Simulation summary

Calculations on ScBr3/SiH3Cl thermal ALD of ScSi on Sc/Si-terminated ScSi(010), cell axes ordered c < a < b (doses: 10 Pa for 2 s then 100 Pa for 10 s, with 5 s purges) with a mean-field microkinetic model on RPBE//rev-vdW-DF2 (worse than guessing on published processes) (remark: this model missed its lab check; the model has no silicide that is richer in Si; some by-products' volatility is assumed; no growth of ScSi; that may be false, as this functional puts deposition too far uphill) yield a net Sc GPC at 100 °C of 0.00 atoms/nm², a net Sc GPC at 200 °C of 0.00 atoms/nm², a net Sc GPC at 300 °C of 0.00 atoms/nm² and a net Sc GPC at 400 °C of 0.00 atoms/nm².